DFT results

tetragonal BMgN2Na (I-4m2, No. 119)
functional: AM05
average ε∞: 3.018
zero-frequency electronic refractive index (directional average): 1.737
extraordinary minus ordinary refractive index: 0.237

Na6In2As3P (Cm)
functional: r²SCAN
average distance from the In site to its 4 nearest neighbors: 2.690 Å

GeAs (I4mm)
functional: LDA
electronic density of states near the Fermi level (within about 0.2 eV): 0.253 states/eV per atom
mean Fermi speed: 13.64 10⁵ m/s
unscreened plasma energy averaged over polarisation directions: 8.119 eV
in-plane Drude plasma frequency: 9.652 eV
ωp ∥ c: 3.382 eV
orientation-averaged ρλ product: 10.76 10⁻¹⁶ Ω m²

trigonal AuTiW (P-3m1, No. 164)
functional: LDA
formation enthalpy: -0.1 eV per atom

trigonal CRuTiV (P-3m1, No. 164)
functional: rMS-RPBEl
remark: doubtful: it includes the strain energy of another functional's geometry
formation enthalpy: -0.5 eV per atom

HfNi6Al (P-6m2)
functional: PBEsol
VRH shear modulus G: 71.96 GPa
polycrystalline Young's modulus (Hill): 192.7 GPa
elastic tensor component C11: 299.7 GPa
elastic tensor component C12: 157.0 GPa
elastic tensor component C13: 134.4 GPa
elastic tensor component C33: 347.8 GPa

tetragonal AuCu2Pd5 (I4/mmm, No. 139)
functional: r²SCAN
300 K lattice-scattering resistivity along c: 7.446 μΩ-cm

monoclinic Cu2Ga2SSe3 (C2, No. 5)
functional: PBEsol
cell volume per atom: 21 Å³ per atom